[DFT (r2SCAN)] a-InGaZnO4 cooled at a rate of 3 × 10¹² K/s, Ga atom (bonded to 5 O; 3.74 Å from the defect) at interstitial H (charge -1; as H on metal; nearest metals Ga at 1.6 Å, In at 2.1 Å, Zn at 2.6 Å, Zn at 3.2 Å and Zn at 3.3 Å) (remark: such values missed their lab check; a learned potential made the glass; usually not the lowest form at this charge; includes a lasting rearrangement of the glass): ⁷¹Ga C_Q = 22.6 MHz, quadrupole asymmetry parameter η = 0.38